Computed values

PBE0-D3(BJ) on r2SCAN+rVV10 geometries predicts that the reaction Si-H + NH3 → Si-NH2 + H2 of one molecule with one Si-H bond in silicon (amorphous, hydrogenated, 10 at.% H, cell formula H₁₂Si₁₀₈) (attack on Si at one representative 1.5 Å bond, its nearest-neighbour distances being 1.50 Å to H and 2.33, 2.35 and 2.48 Å to Si, with the outgoing H attached to 1 Si) (remark: barely checked against measurements; a learned potential made the glass; some cells of the glass have a lower form; probably about 0.2 eV too low, to judge by coupled cluster on molecules; the highest of 2 saddles) has a reaction barrier measured from the free molecule and the empty glass of 1.01 eV.

r2SCAN+rVV10 gives perovskite BaTiO3 with 1 La for Ba and 1 Al for Ti in 8 formula units (one quasi-random cell, stress-free, space group R3m, pseudocubic axes a ≤ b ≤ c) (remark: not checked against measurements; includes local shifts around the defects) an average a-axis polar displacement of titanium atoms of 0.062 Å, a mean Ti polar displacement along the b axis of 0.062 Å and an average Ti polar off-centering along c of 0.062 Å.

r2SCAN+rVV10 predicts that the reaction GeH3* → GeH2* + H* (decomposition of an adsorbed fragment; the group's H moves to a surface Si atom that is three or more bonds from its site) at the two atoms of one dimer (Si-GeH3 and Ge-H) on Si(001)-(2×1) with no spectator adsorbates around the reaction site (A = 2.36 nm² per surface cell) (remark: this method missed its lab check on barriers; a bare dimer is flat rather than buckled in some state; a lower path may exist; a spin crossing wasn't calculated; a structure isn't fully relaxed; may be too high, as neighbouring dimers tilt alike at a saddle) has a ΔE‡ of 0.73 eV and a reverse barrier height Eb,rev of 0.41 eV.

PBEsol ΔSCF on r2SCAN+rVV10 geometries gives a C atom (in a molecule with no bond to the surface; bonded to 3 H and C; one of 2 alike) of intact adsorbed Hf(MeCp)2Me(OMe) on hydroxylated α-Al2O3(0001), with 15.3 bridging OH per nm² (coverage 0.73 per nm²) (remark: its lab check passed, but had no case like this) a C 1s core-level binding energy (CLBE, from the surface's pre-adsorption vacuum level, aligned to one measured peak) of 289.45 eV.

DD-r2SCAN gives interstitial Cu neighboring a C-on-O substitution (Cuᵢ–C_O) in low quartz (silicon dioxide) (total spin moment of 1 μB in the +2 charge state and 2 μB in the +1 charge state) (remark: may be a broken-symmetry spin state; the spin is unsure; one vibration describes it poorly; such barriers missed their lab check, and real ones can be far lower) a Marcus-theory energy barrier to hole capture, initial charge +1 of 0.41 eV.

transition-state theory on HSE06-D3(BJ)//r2SCAN+rVV10 gives the reaction O-H* + SiH2Me2 → O-SiHMe2* + H2 (first ligand exchange) on (1̄11) surface of monoclinic HfO₂, hydroxylated with 2.3 terminal and 2.3 bridging OH per nm² (in-plane supercell area of 1.31 nm²) (remark: r2SCAN+rVV10 missed its lab check on barriers; a higher saddle may lie on the way; other bonds change too) a log10 of the reaction rate per free site (s⁻¹) from the gas phase at 1 Torr and 100 °C of 0.9, a log10 of the reaction rate per free site (s⁻¹) from the gas phase at 1 Torr and 200 °C of 0.9, a log10 of the reaction rate per free site (s⁻¹) from the gas phase at 1 Torr and 300 °C of 0.9, a log10 of the reaction rate per free site (s⁻¹) from the gas phase at 1 Torr and 400 °C of 1.0, a base-10 logarithm of the forward reaction rate constant (s⁻¹) from the adsorbed complex at 100 °C of 2.0 and a base-10 logarithm of the forward reaction rate constant (s⁻¹) from the adsorbed complex at 200 °C of 4.3.

DFT-HSE06 predicts that extra N atom at an interstitial site near the amorphous Al₂O₃/amorphous InGaZnO₄ interface (1.1 Å into the amorphous InGaZnO4 from interface 1, bonded to 1 Ga + 2 O at charge +3, bonded to 1 Al + 1 Ga + 1 O + 1 Zn at charge -1) (remark: one site in one model; a metastable level; the glass itself may hold the carrier; a lower electronic state wasn't relaxed; this method missed its lab check) has a (+2/+1) charge transition level above the VBM of amorphous InGaZnO₄ of 1.83 eV, an energy from the +2/+1 transition level up to the amorphous InGaZnO₄ CBM of 0.80 eV, a (+2/+1) charge transition level above the VBM of amorphous Al₂O₃ of 1.43 eV and an energy from the +2/+1 transition level up to the amorphous Al₂O₃ CBM of 4.01 eV.

DFT-HSE06 predicts that a F-on-O substitution neighboring an Al-on-Ti substitution (FO–AlTi) in rutile (titania) (charge -1, spin 1/2, about C1 symmetry, nucleus: F with 1 Al at 1.91 Å and 2 Ti at 2.18 to 2.20 Å, part of the defect, 4.44 Å from the atom with the most spin) (remark: in a test radical the isotropic part was over 25% off the all-electron value) has a principal value of A(¹⁹F) with the smallest magnitude of 0.20 MHz, a principal fluorine-19 hyperfine coupling of intermediate magnitude of -1.09 MHz, a principal value of A(¹⁹F) with the largest magnitude of -1.17 MHz and an AFC^core(¹⁹F) of 0.17 MHz.

DFT-PBEsol predicts that the band of the symmetric Sn-C stretch of CH3 bonded to Sn (one mode per cell) at the reacting site after the step O-SnMe3* + H2O → O-SnMe2(OH)* + CH4 (earlier: SnMe4 binds at O-H and loses Me as CH4) on amorphous InGaZnO4 with 6.9 OH per nm² (1.2 nm² cell) (remark: such values missed their lab check in r2SCAN+rVV10; one small patch, and a learned potential made the glass; another conformer than in r2SCAN+rVV10; the product may have lower forms) has a harmonic frequency ω of 507 1/cm.

RPBE on r2SCAN geometries gives a Na-on-Hf substitution (NaHf) in hafnium monocarbide (Fm3̄m) (remark: not checked against measurements) a heat of solution of sodium (references: bulk Na and bulk Hf) of 7.07 eV.

DFT-r2SCAN gives an Ir-on-Pb substitution (IrPb) in tetragonal lead titanium oxide (P4mm) a shortest Ir–O bond length, q = +3 of 1.93 Å, an Ir displacement from the ideal lattice site, charge state +3 of 0.60 Å, a shortest Ir–O bond length, q = +2 of 1.90 Å, an Ir displacement from the ideal lattice site, charge state +2 of 1.23 Å, a shortest Ir–O bond length, q = +1 of 1.97 Å and an Ir displacement from the ideal lattice site, charge state +1 of 1.24 Å.

HSE06 on r2SCAN geometries gives a Ga atom (bonded to 4 O; 3.02 Å from the defect) at an O vacancy (charge +2; the missing O was bonded to 1 Ga and 2 Zn; nearest metals Ga at 1.9 Å, Zn at 2.6 Å, Zn at 3.0 Å, Ga at 3.0 Å and Zn at 3.6 Å) in amorphous Ga-Zn-O with Ga:Zn = 1:2 (remark: such values missed their lab check; a learned potential made the glass) a NQCC C_Q for Ga-71 of 19.3 MHz.